First-principles data

vdW-DF-C09 gives PbP (R-3m) a volume per atom of 28.7 Å^3/atom. MACE-MPA-0 (machine-learned potential) gives MoFe2Pt3 (P4/mmm, No. 123) a volume per atom of 14.5 Å^3/atom.